Simulation summary

initially bare Cu(111), then modified (added H: 13.7 per nm²), recoil ejection of H from the surface, kick along the outward normal to the H atom, which has 3 H-Cu bonds to the surface and is outermost, 0.66 nm² cell at 0 K by r2SCAN meta-GGA -> mean d_H-Cu to the surface prior to the kick 1.71 Å, Bader charge on the kicked H atom before the kick -0.25 e, mean partial charge from Bader analysis on the copper attached to it before momentum transfer 0.20 e